silver antimonide (Ag3Sb) (P4/nmm, tetragonal) was studied in DFT (r2SCAN), where its E_form equals 0.05 eV/atom. Experiment gives Ag3Sb (phase not stated) a formation enthalpy of -23 kJ/mol (298 K).